Calculated properties

When a free-standing (001) slab of monoclinic (P21/c) ZrO2 with 6 cation layers (2×1 surface cell, unpassivated surfaces, 1 Ba_Zr and 1 V_O per 54 Å² supercell, dopants in the central layers of the slab) is calculated with r2SCAN+rVV10 (remark: not checked against measurements; the doped film is only metastable), the solution energy (taking up rock-salt BaO and giving off monoclinic ZrO2) is 1.362 eV per Ba and the magnitude of the change on doping in the vacuum-level step is 0.63 eV.